Computed values

a Ga dangling bond with two As and one O back-bond near the Al2O3/cation-terminated In0.5Ga0.5As(001) interface (0.5 Å into the In0.5Ga0.5As from interface 2, the lower cation-terminated (001) face of In0.5Ga0.5As against Al2O3, total charge -1, reaction: Ga-H → bare Ga + H in a nearby bond) was studied in HSE06 (remark: one path at one site in one model; the bonds that change differ from those named; not checked against measurements), where its energy of the initial state relative to the neutral passivated site alone and an electron at the conduction edge of In0.5Ga0.5As equals 0.83 eV, its energy of the transition state relative to the neutral passivated site alone and an electron at the conduction edge of In0.5Ga0.5As equals 2.17 eV and its energy of the final state relative to the neutral passivated site alone and an electron at the conduction edge of In0.5Ga0.5As equals 1.71 eV.